Crystal & System & Functional & Remark & Core-level Zr 3d5/2 binding energy (from the vacuum level of the adsorbate-free surface, calibrated to one measured line) [eV] \\
\hline
hydroxylated (-111) surface of monoclinic ZrO2 with 4.5 bridging OH groups per nm² & surface Zr atom (bonded to 7 O, and to O of the adsorbate; 1.9 Å below the adsorbate-free surface's top heavy atom) beside reacted H2O2 (split into HO2 (on Zr) and H (on O)), adsorbate coverage of 0.75 per nm² & r2SCAN ΔSCF on r2SCAN+rVV10 geometries & its lab check passed, but had no case like this; its calibration, in a metal, may not carry over; other products may be lower; less sure for a transition metal in a compound & 186.34 \\